compound  symmetry  theory  remark  energy of mixing from InGaSb2 and InGaAs2 in the R3m structure [meV/atom]
As5Ga3In3Sb  Cm  PBE0  doubtful: it includes the strain energy of another functional's geometry  -5.703
In3Ga3Sb2As4  Cm  optB88-vdW  doubtful: it includes the strain energy of another functional's geometry  13.46